Computed values

crystal	symmetry	case	functional	remark	result
cubic FrSrF$_{3}$	#221	neutral krypton interstitial (Kr$_{i}$), 35-atom cell, from the pure elements	SOGGA	doubtful: it includes the strain energy of another functional's geometry	ΔE$_{f}$ 1.62 eV
tetragonal SrNi$_{2}$Si$_{2}$N	#139	-	DFT-HSE06	-	density of states within about 0.4 eV of the Fermi energy 0.253 states/eV per atom
Ti3Nb2Al2	R-3m	(10-11) surface, 7.6 Å film	DFT-HSE06	-	density of states within about 0.2 eV of the Fermi energy 0.838 states/eV per atom
monoclinic Zr$_{2}$MoN$_{3}$(100) surface	#12	17.1 Å film	DFT-HSE06	-	calculated electronic band gap 0.00 eV
La2TiRh4Si3	C222	Pb substituting for Si (4-fold site), 1 in 9	DFT-PBEsol	-	density of states within about 0.4 eV of the Fermi energy 0.681 states/eV per atom
orthorhombic Zr$_{3}$TiO$_{8}$(100) surface	#65	10.1 Å film	DFT-HSE06	-	ionization potential (IP) 8.15 eV
orthorhombic Sc$_{2}$CoP	#38	-	DFT-r2SCAN	-	density of states within about 0.4 eV of the Fermi energy 0.648 states/eV per atom; shear modulus (VRH average) 63.81 GPa; Hill Young's modulus E$_{H}$ 161.8 GPa; Poisson's ratio (Hill) 0.268; aggregate compressional wave velocity V$_{P}$ 6.653 km/s; transverse acoustic velocity v$_{T}$ in polycrystalline form 3.748 km/s
L12 VRh$_{3}$(111) surface	-	4.3 Å film	DFT (LDA)	doubtful: it includes the strain energy of another functional's geometry	surface formation energy 2.66 J/m²
trigonal AlBN$_{2}$	#156	silicon incorporated on the boron sublattice (Si$_{B}$), 1 in 9	HSE06@PBE	-	calculated largest gap near E$_{F}$ 3.003 eV; calculated energy gap between occupied and unoccupied states 1.515 eV; cell spin magnetic moment 1 μ_B; max. atomic spin moment m$_{s}$ 0.121 μ_B
tetragonal BeZnGe$_{2}$As$_{4}$	#82	-	DFT-PBEsol	-	V/N 20.9 Å³/atom
La2Pt3Al4Sn	P-4m2	neutral Al vacancy (site 3 of 3), 30-atom cell, from the pure elements	r2SCAN+SOC	doubtful: it includes the strain energy of another functional's geometry	ΔE$_{f}$ 1.09 eV
hexagonal PtAu$_{3}$	#187	-	DFT-HSE06	doubtful	density of states within about 0.4 eV of the Fermi energy 0.343 states/eV per atom